DFT results

Crystal & Space group & Theory & Result \\
\hline
BaSr₂Mg₃O₆ & C2, no. 5 & HSE06 & mean distance from Ba to its 4 nearest neighbours 2.655 Å; mean distance from Sr to its 4 nearest neighbours 2.516 Å \\
ordered Ba₂.₅Sr₀.₅TaN₃ & Amm2, no. 38 & HSE06 & mean distance from Ba to its 4 nearest neighbours 2.869 Å \\